compound & case & functional & remark & result \\
\hline
oxidative addition reaction [Rh(acac)] + SiHCl$_3$ → [RhH(SiCl$_3$)(acac)] in the gas phase & acac: acetylacetonate & collision theory for hard spheres 5 Å across & not checked against measurements; no saddle was found, and the real rate may be far lower; needs a change of spin, so may be far slower; may be far slower at low pressure & log10 of an upper bound on the rate constant in cm³ molecule⁻¹ s⁻¹ (100 °C, singlet path, high-pressure limit) -9.6; log10 of an upper bound on the rate constant in cm³ molecule⁻¹ s⁻¹ (200 °C, singlet path, high-pressure limit) -9.6; log10 of an upper bound on the rate constant in cm³ molecule⁻¹ s⁻¹ (300 °C, singlet path, high-pressure limit) -9.5; log10 of an upper bound on the rate constant in cm³ molecule⁻¹ s⁻¹ (400 °C, singlet path, high-pressure limit) -9.5 \\
protolytic ligand substitution of GaF3(g) with (CH3)2NNH2(g) that produces Ga(CH3N(CH3)NH)F2(g) and releases HF(g) & - & collision-limit rate theory on PW6B95-D3(BJ)//ωB97X-D3(BJ) & the same calculation in ωB97M-V missed its lab check on rates; no saddle was found, and the real rate may be far lower; the pair may be trapped as a complex & log10 of an upper bound on the rate constant in cm³ molecule⁻¹ s⁻¹ (100 °C, high-pressure limit) -14.0; log10 of an upper bound on the rate constant in cm³ molecule⁻¹ s⁻¹ (200 °C, high-pressure limit) -13.2; log10 of an upper bound on the rate constant in cm³ molecule⁻¹ s⁻¹ (300 °C, high-pressure limit) -12.7; log10 of an upper bound on the rate constant in cm³ molecule⁻¹ s⁻¹ (400 °C, high-pressure limit) -12.4 \\
homogeneous gas-phase protolytic reaction between TiH$_3$Cl and H$_2$ producing TiH$_4$ and HCl & - & collision-limit rate theory on CCSD(T)//ωB97X-D3(BJ) & the same calculation in ωB97M-V missed its lab check on rates; no saddle was found, and the real rate may be far lower & log10 of an upper bound on the rate constant in cm³ molecule⁻¹ s⁻¹ (100 °C, high-pressure limit) -38.3; log10 of an upper bound on the rate constant in cm³ molecule⁻¹ s⁻¹ (200 °C, high-pressure limit) -32.1; log10 of an upper bound on the rate constant in cm³ molecule⁻¹ s⁻¹ (300 °C, high-pressure limit) -28.0; log10 of an upper bound on the rate constant in cm³ molecule⁻¹ s⁻¹ (400 °C, high-pressure limit) -25.1 \\
gas-phase reaction of Al(CH$_3$)$_2$Cl with (CH$_3$)$_3$CNH$_2$ to form Al((CH$_3$)$_3$CNH)(CH$_3$)$_2$ by proton transfer and HCl elimination & - & collision-limit rate theory on r2SCAN-D4//ωB97X-D3(BJ) & the same calculation in ωB97M-V missed its lab check on rates; no saddle was found, and the real rate may be far lower & log10 of an upper bound on the rate constant in cm³ molecule⁻¹ s⁻¹ (100 °C, high-pressure limit) -22.2; log10 of an upper bound on the rate constant in cm³ molecule⁻¹ s⁻¹ (200 °C, high-pressure limit) -19.8; log10 of an upper bound on the rate constant in cm³ molecule⁻¹ s⁻¹ (300 °C, high-pressure limit) -18.3; log10 of an upper bound on the rate constant in cm³ molecule⁻¹ s⁻¹ (400 °C, high-pressure limit) -17.2 \\
homogeneous gas-phase protolytic reaction between Hf(NH$_2$)F$_3$ and NH$_3$ producing Hf(NH$_2$)$_2$F$_2$ and HF & - & collision-limit rate theory on PBE0-D3(BJ)//ωB97X-D3(BJ) & the same calculation in ωB97M-V missed its lab check on rates; no saddle was found, and the real rate may be far lower & log10 of an upper bound on the rate constant in cm³ molecule⁻¹ s⁻¹ (100 °C, high-pressure limit) -24.7; log10 of an upper bound on the rate constant in cm³ molecule⁻¹ s⁻¹ (200 °C, high-pressure limit) -21.4; log10 of an upper bound on the rate constant in cm³ molecule⁻¹ s⁻¹ (300 °C, high-pressure limit) -19.2; log10 of an upper bound on the rate constant in cm³ molecule⁻¹ s⁻¹ (400 °C, high-pressure limit) -17.7 \\
gas-phase abstraction Ru(C2H5)Cp(CO)2 + Br → Ru(CH3CH)Cp(CO)2 + HBr & - & collision-limit rate theory on PBE0-D3(BJ)//ωB97X-D3(BJ) & not checked against measurements; no saddle was found, and the real rate may be far lower & log10 of an upper bound on the rate constant in cm³ molecule⁻¹ s⁻¹ (100 °C, high-pressure limit) -11.9; log10 of an upper bound on the rate constant in cm³ molecule⁻¹ s⁻¹ (200 °C, high-pressure limit) -11.0; log10 of an upper bound on the rate constant in cm³ molecule⁻¹ s⁻¹ (300 °C, high-pressure limit) -10.4; log10 of an upper bound on the rate constant in cm³ molecule⁻¹ s⁻¹ (400 °C, high-pressure limit) -10.0 \\
the gas-phase ligand exchange Sn(C2H5)Cl + Zn(C2H5)2 → Sn(C2H5)2 + Zn(C2H5)Cl & - & collision-limit rate theory on PW6B95-D3(BJ)//ωB97X-D3(BJ) & not checked against measurements; no saddle was found, and the real rate may be far lower & log10 of an upper bound on the rate constant in cm³ molecule⁻¹ s⁻¹ (100 °C, high-pressure limit) -10.6; log10 of an upper bound on the rate constant in cm³ molecule⁻¹ s⁻¹ (200 °C, high-pressure limit) -10.5; log10 of an upper bound on the rate constant in cm³ molecule⁻¹ s⁻¹ (300 °C, high-pressure limit) -10.5; log10 of an upper bound on the rate constant in cm³ molecule⁻¹ s⁻¹ (400 °C, high-pressure limit) -10.4 \\
homogeneous gas-phase protolytic reaction between Ti(NH$_2$)$_3$I and NH$_3$ producing Ti(NH$_2$)$_4$ and HI & - & collision-limit rate theory on r2SCAN-D4//ωB97X-D3(BJ) & the same calculation in ωB97M-V missed its lab check on rates; no saddle was found, and the real rate may be far lower & log10 of an upper bound on the rate constant in cm³ molecule⁻¹ s⁻¹ (100 °C, high-pressure limit) -22.9; log10 of an upper bound on the rate constant in cm³ molecule⁻¹ s⁻¹ (200 °C, high-pressure limit) -19.9; log10 of an upper bound on the rate constant in cm³ molecule⁻¹ s⁻¹ (300 °C, high-pressure limit) -17.9; log10 of an upper bound on the rate constant in cm³ molecule⁻¹ s⁻¹ (400 °C, high-pressure limit) -16.5 \\